| Compound | Space group | System | Method | Remark | Transverse orbital magnetoresistance ratio averaged over three axes for field times mean free path of 100 T nm [%] | Transverse orbital magnetoresistance ratio averaged over three axes for field times mean free path of 1000 T nm [%] | Orbital Δρ∥/ρ0 averaged over three axes at Bℓ = 100 T·nm [%] | Orbital Δρ∥/ρ0 averaged over three axes at Bℓ = 1000 T·nm [%] |
|---|---|---|---|---|---|---|---|---|
| LaPdCd | P-62m, #189 | r²SCAN geometry | LAK + Boltzmann transport with a constant mean free path | not checked against measurements | 3.1 | 69 | 1.5 | 28 |
| B2 CaCd | Pm-3m, #221 | r²SCAN geometry | r2SCAN + Boltzmann transport with a constant mean free path | not checked against measurements | 1.7 | 30 | 0.33 | 5.0 |
| maslovite (BiPtTe) | - | r²SCAN geometry | HSE06 + Boltzmann transport with a constant mean free path | not checked against measurements; without dispersion, so weakly bound layers or chains may lie too far apart | 1.4 | 47 | 0.80 | 31 |
| CsCl-type PdBe | - | r²SCAN geometry | r2SCAN + SOC + Boltzmann transport with a constant mean free path | not checked against measurements; the lattice has imaginary phonons at 295 K in one or more functionals | 0.69 | 22 | 0.082 | 2.5 |